Pb4SnS5 (I4/mmm) was studied in HSE06 hybrid DFT, where its calculated smallest direct gap equals 0.495 eV.